{"compound": "NiRhF6 (nickel rhodium fluoride)", "space_group": "R-3", "system": "(10-10)-oriented surface, 5.7 Å thick film", "method": "r²SCAN+rVV10", "net moment [μB per atom]": 0.38}
{"compound": "Ru-Co-Al compound RuCo2Al", "space_group": "Fm-3m", "system": "(110)-oriented surface, 6.1 Å thick film", "method": "TASK", "net moment [μB per atom]": 1.22}
{"compound": "Nb-Co-Ni compound NbCo2Ni", "space_group": "R-3m", "method": "vdW-DF2", "net moment [μB per atom]": 0.10}
{"compound": "Zr-Fe-Ir compound Zr3Fe2Ir", "space_group": "P4/mmm", "system": "(110)-oriented surface, 9.0 Å thick film", "method": "HISS", "net moment [μB per atom]": 0.58}
{"compound": "Co-Pd-Ni compound Co4PdNi", "space_group": "P-6m2", "method": "hybrid DFT (HSE06)", "net moment [μB per atom]": 1.51}
{"compound": "Hf-Zr-Fe-Co compound HfZr2Fe2Co7", "space_group": "C2", "method": "DFT-PBEsol", "net moment [μB per atom]": 0.68}
{"compound": "Fe2Si (iron silicide)", "space_group": "P-62m", "system": "(10-10)-oriented surface, 11.1 Å thick film", "method": "hybrid DFT (HSE06)", "net moment [μB per atom]": 1.65}
{"compound": "Mn3FeIr12", "space_group": "Im-3m", "method": "DFT (r2SCAN)", "net moment [μB per atom]": 0.65}
{"compound": "Eu-Ga-Al compound EuGa2Al2", "space_group": "I4/mmm", "system": "(100)-oriented surface, 8.4 Å thick film", "method": "hybrid DFT (HSE06)", "net moment [μB per atom]": 1.47}
{"compound": "SrTiF6", "system": "(110) film, about 9 Å thick (on the ordered crystal's own axes), with H for the outermost F", "method": "DFT-PBEsol", "net moment [μB per atom]": 0.01}
{"compound": "Ti2Pd2Sn", "space_group": "R-3m", "method": "vdW-DF", "net moment [μB per atom]": 0.34}
{"compound": "Y2CoSi2", "space_group": "C2/m", "system": "(010) surface, 4.1 Å film", "method": "DFT-PBEsol", "net moment [μB per atom]": 0.05}